Calculated properties

optB88-vdW//rev-vdW-DF2 predicts that Si2Cl6 adsorbed on Si-terminated CoSi2(111) precovered with 0.7 iPr-dad per nm² (1.49 nm² cell, iPr-dad: 1,4-diisopropyl-1,4-diazabutadiene) (remark: the same calculation in rev-vdW-DF2 missed its lab check on clean surfaces) has a binding energy to the surface (negative if bound) of -0.91 eV.
ωB97X-D3(BJ) predicts that the abstraction transition state of Ta(CH3)3Cl2(g) + Br(g) → Ta(CH2)(CH3)2Cl2(g) + HBr(g) (doublet PES) has an absolute value of the imaginary frequency of 40 cm⁻¹, a net charge of the first reactant fragment from Hirshfeld population analysis of 0.11 e and a fragment spin population of reactant 1 of 0.87.
PBE0-D3(BJ)//ωB97X-D3(BJ) gives the gas-phase abstraction Rh(EtCp)(cod) + H → Rh(cyclo[CH2CH2CHCHCH2CHCHCH])(EtCp) + H2 (cod: 1,5-cyclooctadiene) (remark: the same calculation in ωB97M-V missed its lab check on transition metals' reaction enthalpies) a ΔH of reaction at 298 K of -58.7 kJ/mol.
HSE06 predicts that the As-Te pair (As_{Ga}–Te_{As}) in cubic GaAs (charge 0, spin 1/2, about C3v symmetry, nucleus: As with 4 Ga at 2.45 to 2.46 Å, 6.15 Å from the atom with the most spin, mean of 6 alike) (remark: the isotropic part lacks core polarization; in a test radical the isotropic part was over 25% off the all-electron value) has a ⁷⁵As hyperfine principal component A1 (ordered by increasing magnitude) of 42.2 MHz, a ⁷⁵As principal hyperfine coupling constant of intermediate magnitude of 43.8 MHz and a principal HFCC A(⁷⁵As), greatest in magnitude of 46.5 MHz.
LAK on r²SCAN geometries predicts that a Zn atom (bonded to 4 O; 3.70 Å from the defect) at an O vacancy (charge +2; the missing O was bonded to 1 In and 2 Ga; nearest metals Ga at 1.8 Å, In at 2.4 Å, Ga at 2.7 Å, Ga at 3.2 Å and In at 3.6 Å) in amorphous In-Ga-Zn oxide (In:Ga:Zn = 1:1:2) (remark: such values missed their lab check; a learned potential made the glass) has a ⁶⁷Zn quadrupole coupling constant (C_Q) of -11.0 MHz.
r²SCAN+rVV10 predicts that the reaction Zr-O + H2S → Zr-SH + H-O of one molecule with one Zr-O bond in amorphous ZrO2 (at one 2.13 Å bond picked as typical, with the attacked Zr bonded to 7 O, and the leaving O to 3 Zr at angles of 123° and 127° to the bond) (remark: this method missed its lab check on reaction energies; a learned potential made the glass; other bonds change too; the search is unsure in glasses with a metal; the molecule splits at another bond first; the attacked bond doesn't fully break) has a free energy change of the reaction at 25 °C with every gaseous species at 1 bar of 1.27 eV, a free energy change of the reaction at 400 °C with every gaseous species at 1 bar of 1.95 eV and a free energy change of the reaction at 900 °C with every gaseous species at 1 bar of 2.82 eV.
r²SCAN on HSE06 geometries predicts that Ge on Al's site next to Sc on Al's site in wurtzite AlN (P63mc) (charge 0, spin 1/2, about C1 symmetry, nucleus: Sc with 4 N at 2.05 to 2.10 Å, part of the defect, 2.86 Å from the atom with the most spin) (remark: transition-metal guests' couplings missed their lab check; this charge is never the stable one) has a scandium-45 isotropic hyperfine constant of 36.6 MHz and an anisotropic hyperfine constant b of ⁴⁵Sc (A∥ = a + 2b) of 21.8 MHz.
rev-vdW-DF2 on r²SCAN+rVV10 geometries predicts that one He atom in amorphous-phase Sc2O3 (at the minimum-energy site of one simulation cell, centre 2.08 Å from the closest atom of the guest-free glass, closest contact He···O = 2.51 Å) (remark: not checked against measurements; a learned potential made the glass; bonds of the glass change) has a gas insertion energy E_ins (w.r.t. the free gas, negative for binding) of 0.28 eV.
PBEsol on HSE06 geometries gives the In-Y pair (In_{Hf}–Y_{Hf}) in monoclinic HfO2 (P2_1/c) (charge -1, spin 1/2, about C1 symmetry, nucleus: Hf with 7 O at 2.06 to 2.16 Å, 2.1 Å from the atom with the most spin) (remark: this charge is never the stable one; the isotropic part lacks core polarization) an A_iso(¹⁷⁷Hf) of -17.1 MHz and a ¹⁷⁷Hf anisotropic hyperfine parameter b (A∥ = a + 2b) of -0.43 MHz.
ωB97M-V//ωB97X-D3(BJ) predicts that SiF4 + SiHCl3 → SiCl3SiF3 + HF (silylation, gas phase) (remark: not checked against measurements) has a Δ‡H at 298 K (singlet PES, referenced to separated reactants) of 310.2 kJ/mol.
RPBE//r²SCAN+rVV10 gives the reaction O-Sb(OEt)2* + H2O + H2O → O-Sb(OH)(OEt)* + EtOH + H2O (co-reactant's ligand exchange; following O-H* + Sb(OEt)3 → O-Sb(OEt)2* + EtOH; the grafted Sb is bonded to one O of the surface) on hydroxylated (101) surface of α-cristobalite SiO2, 4.9 OH nm⁻², all single silanols (1.63 nm² simulation cell) (remark: r2SCAN+rVV10 missed its lab check on barriers) a forward reaction barrier from the adsorbed state of 1.03 eV, an energy of the transition state above the separated reactants of 0.40 eV, a reverse barrier from the adsorbed products of 0.13 eV and an overall kinetic barrier for reaction and desorption (largest cumulative climb between any state and a later one) of 1.03 eV.
r²SCAN+rVV10 gives a bilayer of H-MoSeTe (Se-Mo-Te from the bottom) on H-MoSeTe (Te-Mo-Se from the bottom) sliding from AbA BcB to AbA CaC stacking (anion positions in capital letters, lowest atomic plane first) (remark: this method missed its lab check) a shear soliton width (Frenkel-Kontorova model) of 3.71 nm.
HSE06 on r²SCAN geometries predicts that an In atom (bonded to 6 O; 3.32 Å from the defect) at an O vacancy with one H 2.6 Å away (charge -1; as H on metal; the missing O was bonded to 3 In; the metals nearest to the vacant site are In at 1.7 Å, In at 1.8 Å, In at 2.3 Å, In at 3.1 Å and Ga at 3.4 Å) in amorphous 2:1:1 indium-gallium-zinc oxide (remark: such values missed their lab check, which had only other elements; a learned potential made the glass; it may ionize in a larger cell; metals trap two of the electrons, and in HSE06 such forms are almost never as stable as charge +1) has a ¹¹⁵In nuclear quadrupole coupling constant (C_Q) of 235 MHz.
ωB97M-V//ωB97X-D3(BJ) gives gaseous FeMe(CO)2 (name: dicarbonyl(methyl)iron) (remark: not checked against measurements; a ground state's spin is unsure; spin-contaminated) an adiabatic electron affinity Eea of 1.43 eV.
r²SCAN gives near-interfacial V_O defect with one N atom added, a-Al2O3 on a-InGa3Zn2O8 (0.8 Å deep in a-InGa3Zn2O8, measured from interface 2) (remark: one site in one model; a lower structure may be missing; the passivant doesn't stay bonded at the defect; includes a wider rearrangement of the stack; an unsure charge correction; not checked against measurements) a binding energy of N relative to a free N atom (positive if bound), Fermi level at the VBM of amorphous InGa3Zn2O8 of 4.87 eV and an energy gain on capture of a free N atom (positive if bound), Fermi level at the centre of the a-InGa3Zn2O8 gap of 2.31 eV.
HISS gives C occupying one Si site near the interface between (11-20)-oriented 4H-SiC and its SiO2 overlayer (4.8 Å into the amorphous SiO2 from interface 2, at a site bonded to 4 O, Fermi level at the VBM of 4H-SiC, against graphite and Si) (remark: one site in one model; not checked against measurements) a defect formation energy in charge state 0 of 6.52 eV.